Crystal & Symmetry & Method & Result \\
\hline
Cu4In3AlSe8 & P1 & DFT-r2SCAN & electron effective mass m_e* (19° off the b-axis) 0.076 mₑ; m_e* perpendicular to that axis 0.075 mₑ \\
AgHg3F7 & C2/m & DFT-r2SCAN & electron effective mass along b 0.35 mₑ; electron mass in a direction 17° away from the perpendicular to the b–c plane 0.38 mₑ; effective mass of electrons at an angle of 17° to the crystallographic c axis 0.42 mₑ \\
Co3F8·2H2O & P-1 & r2SCAN+U & electron effective mass at 8° from the a axis 11 mₑ; m_e* at 21° from [11−1] 35 mₑ \\
BeCdSi2P4 & I-4 & DFT-r2SCAN & effective mass of electrons in the (001) plane 0.54 mₑ; effective mass of electrons along the crystallographic c axis 0.35 mₑ \\
Cu2PtCl6 & R-3 & r2SCAN+rVV10 & effective mass of electrons in the (001) plane 1.9 mₑ; effective mass of electrons along the crystallographic c axis 3.0 mₑ \\
C2H2O4Pb & P212121 & r2SCAN+rVV10 & effective mass of electrons along the crystallographic c axis 5.1 mₑ; a-axis electron effective mass 9.0 mₑ; electron effective mass along b 12 mₑ \\
KBaInF6 & P-31c & DFT-r2SCAN & effective mass of electrons in the (001) plane 0.63 mₑ; effective mass of electrons along the crystallographic c axis 0.59 mₑ \\
Ac2NpO6 & Pnnm & DFT-r2SCAN & a-axis electron effective mass 5.5 mₑ; effective mass of electrons along the crystallographic c axis 25 mₑ; electron effective mass along b 47 mₑ \\
C2H6MnO6 & P21/c & r2SCAN+U+rVV10 & effective mass of electrons at an angle of 4° to the normal of the ab plane 3.8 mₑ; electron effective mass along b 7.1 mₑ; electron effective mass at 4° from the a axis 32 mₑ \\
Tl2MnSnSe4 & I-42m & r2SCAN+rVV10 & effective mass of electrons in the (001) plane 0.41 mₑ; effective mass of electrons along the crystallographic c axis 0.48 mₑ \\
LiBaPuTe3 & Cmcm & r2SCAN+rVV10 & effective mass of electrons along the crystallographic c axis 16 mₑ; a-axis electron effective mass 20 mₑ; electron effective mass along b 37 mₑ \\
Tl2CuNpCl8 & P2/m & r2SCAN+rVV10 & electron effective mass along b 1.0 mₑ; m_e* along [101] 1.9 mₑ \\
MgNb2O4 & Pbcm & DFT-r2SCAN & electron effective mass along b 0.87 mₑ; effective mass of electrons along the crystallographic c axis 1.4 mₑ; a-axis electron effective mass 1.4 mₑ \\
SrAu2SiSe4 & I222 & r2SCAN+rVV10 & a-axis electron effective mass 0.21 mₑ; effective mass of electrons along the crystallographic c axis 0.29 mₑ; electron effective mass along b 0.31 mₑ \\
Sr2CuO2F2 & I4/mmm & DFT-r2SCAN & effective mass of electrons in the (001) plane 0.71 mₑ \\
monoclinic trilithium diindium tris(phosphate) & - & DFT-r2SCAN & electron effective mass along b 0.55 mₑ; electron effective mass at 16° from the a axis 0.57 mₑ; effective mass of electrons at an angle of 16° to the normal of the ab plane 0.60 mₑ \\
Rb2NaYBr6 & P21/c & r2SCAN+rVV10 & effective mass of electrons at an angle of 3° to the normal of the ab plane 4.3 mₑ; electron effective mass along b 5.8 mₑ; electron effective mass at 3° from the a axis 12 mₑ \\
Na3Tm2ScSe6 & C2/m & DFT-r2SCAN & electron effective mass along b 0.53 mₑ; electron effective mass at 6° from the a axis 0.59 mₑ; effective mass of electrons at an angle of 6° to the normal of the ab plane 0.98 mₑ \\
AcSnF7 & P21 & DFT-r2SCAN & m_e* at 11° from [10−1] 0.65 mₑ; electron effective mass along b 0.74 mₑ; m_e* at 6° from [101] 0.80 mₑ \\
CsZnMoF6 & Imma & r2SCAN+U & electron effective mass along b 0.48 mₑ; a-axis electron effective mass 0.65 mₑ; effective mass of electrons along the crystallographic c axis 0.67 mₑ \\
ScBr3 & C2/m & r2SCAN+rVV10 & electron effective mass along b 1.4 mₑ; electron mass in a direction 18° away from the perpendicular to the b–c plane 1.8 mₑ; effective mass of electrons at an angle of 18° to the crystallographic c axis 3.3 mₑ \\
PuAmO3 & Pnma & DFT-r2SCAN & effective mass of electrons along the crystallographic c axis 4.2 mₑ; a-axis electron effective mass 7.8 mₑ; electron effective mass along b 9.1 mₑ \\
FrCdAuS2 & Cmme & r2SCAN+rVV10 & electron effective mass along b 0.30 mₑ; a-axis electron effective mass 0.39 mₑ; effective mass of electrons along the crystallographic c axis 1.3 mₑ \\
KCeSeS & R3m & r2SCAN+rVV10 & effective mass of electrons in the (001) plane 12 mₑ \\